At the GGA-PBE level, TiZnRh2 [P4/mmm] (remark: doubtful: it includes the strain energy of another functional's geometry) shows an energy of mixing from TiRh3 and TiZn3 in the Pm-3m structure of -247.1 meV/atom.